Formula & Symmetry & Case & Theory & Density of states N(E) averaged over approximately E$_F$ ± 0.4 eV [states/eV per atom] \\
\hline
Mg2ZnSi2GeP6 & Cm & S substituting for P (next to 1 Ge, 2 Mg and 1 Zn), 16.7% S & r2SCAN meta-GGA & 0.164 \\